## NbMo (Cmmm), (100) surface, 4.8 Å film
AM05 results
density of states within about 0.2 eV of the Fermi energy: 1.361 states/eV per atom

## HfTaSe2Te2 (Pm, No. 6), 2D slab, 2 layers thick
rev-vdW-DF2 results
density of states within about 0.2 eV of the Fermi energy: 0.500 states/eV per atom

## Pt2SSe2Te (P3m1, No. 156)
vdW-DF-cx results
density of states within about 0.2 eV of the Fermi energy: 0.271 states/eV per atom

## ZrCuSiAs (P4/nmm)
r2SCAN results
density of states within about 0.2 eV of the Fermi energy: 0.160 states/eV per atom

## (11-20) Nb2CN surface (P3m1, No. 156), 8.3 Å thick layer
vdW-DF-C09 results
density of states within about 0.2 eV of the Fermi energy: 0.524 states/eV per atom

## (001) TeSe surface (P4/mmm, No. 123), 9.4 Å thick layer
PBEsol results
density of states within about 0.2 eV of the Fermi energy: 0.562 states/eV per atom

## Ba2CuO3, film with its surfaces parallel to the (001) planes, with a thickness of about 13 Å, orientation given in the ordered crystal's own axes
PBEsol results
remark: doubtful
density of states within about 0.2 eV of the Fermi energy: 0.112 states/eV per atom

## ScAg2, film with its surfaces parallel to the (001) planes, thickness ≈ 14 Å, Au substituted for the outermost Ag
PW91 results
density of states within about 0.2 eV of the Fermi energy: 0.726 states/eV per atom

## (11-20) PtCuAl3 surface (P3m1, No. 156), 8.5 Å thick layer
PBEsol results
density of states within about 0.2 eV of the Fermi energy: 0.295 states/eV per atom

## PtSSe (P21/m, No. 11)
PBE results
remark: doubtful
density of states within about 0.2 eV of the Fermi energy: 0.142 states/eV per atom

## (11-20) Hf2CN surface (R-3m, No. 166), 4.8 Å thick layer
r2SCAN results
density of states within about 0.2 eV of the Fermi energy: 0.394 states/eV per atom

## CdNiTiTe4 (R3m, No. 160), 2D slab, layer number N = 1
rev-vdW-DF2 results
density of states within about 0.2 eV of the Fermi energy: 0.800 states/eV per atom

## (001) delta′-Ti2N surface, 11.0 Å thick layer
PBEsol results
density of states within about 0.2 eV of the Fermi energy: 0.612 states/eV per atom

## (11-20) Si2CGe surface (R3m, No. 160), 7.0 Å thick layer
PBE results
density of states within about 0.2 eV of the Fermi energy: 0.210 states/eV per atom

## (11-20) ZnSiSb2 surface (R3m, No. 160), 6.4 Å thick layer
r2SCAN+SOC results
density of states within about 0.2 eV of the Fermi energy: 0.483 states/eV per atom

## NbMo2 (P-3m1, No. 164)
PBEsol results
density of states within about 0.2 eV of the Fermi energy: 0.536 states/eV per atom